First-principles data

formula  system  functional  remark  lowest formation energy plus long-range migration barrier (charge +1) [eV]
interstitial H in amorphous In-Ga-Zn oxide (In:Ga:Zn = 1:2:1)  mean over samples, Fermi level at the conduction band minimum, against ½H2  DD-PBE0  a learned potential made the glass; the activation energy is too high, to judge by measurements  0.86